Calculated properties

r2SCAN+rVV10 predicts that cubic perovskite CsCaF3 has a formation energy of -3.8 eV per atom. DFT (r2SCAN) gives MgHCl (#62) a formation energy of -1.2 eV per atom. DFT (r2SCAN) predicts that scheelite-type RbIO4 has a formation energy of -0.8 eV per atom. DFT-PBE gives BaCO3 (#186) a formation energy of -2.3 eV per atom. Measurements on BaCO3 (witherite, Pnma) find a formation enthalpy of -1216.3 kJ/mol, or -2.5212 eV/atom (298 K). DFT (r2SCAN) predicts that Rh2Al9 (#14) has a formation energy of -0.5 eV per atom. optB86b-vdW predicts that K2PdPt (#51) has a formation energy of 0.1 eV per atom. DFT (r2SCAN) gives TaSiAs (#129) a formation energy of -0.5 eV per atom. DFT (r2SCAN) gives Be4Al3B4 (I4/mmm) a formation energy of 0.0 eV per atom.